HSE06 run on Ta₄AlSi(100) surface in I422, tetragonal, t_film = 9.3 Å (remark: doubtful: it includes the strain energy of another functional's geometry) finished: surface formation energy = 3.20 J/m2
GGA-PBEsol run on Rb2PoCl6 in I4/m, (101) surface, 6.0 Å film finished: surface formation energy = 0.05 J/m2
GGA-PBEsol run on Ti₄CuGa₅(110) surface in P4/m, tetragonal, t_film = 17.5 Å finished: surface formation energy = 2.20 J/m2
GAM run on Sc₂S₂Se(100) surface in Immm, orthorhombic, t_film = 14.9 Å (remark: doubtful: it includes the strain energy of another functional's geometry) finished: surface formation energy = 0.77 J/m2
HSE06 run on Mg₃AuAg₂(110) surface in P4/mmm, tetragonal, t_film = 9.3 Å (remark: doubtful: it includes the strain energy of another functional's geometry) finished: surface formation energy = 0.86 J/m2
TM run on vanadium(001) surface in Fd3̄m, cubic, t_film = 8.0 Å (remark: doubtful: it includes the strain energy of another functional's geometry) finished: surface formation energy = 3.31 J/m2; vs experimental value: V (bcc, Im-3m): mean surface energy 2.5 J/m²
GGA-PBEsol run on CoAl₁₂(001) surface in Im3̄, cubic, t_film = 3.7 Å finished: surface formation energy = 1.20 J/m2
BEEF-vdW run on LuIrSn in P-62m, (10-10) surface, 19.3 Å film (remark: doubtful: it includes the strain energy of another functional's geometry) finished: surface formation energy = 1.37 J/m2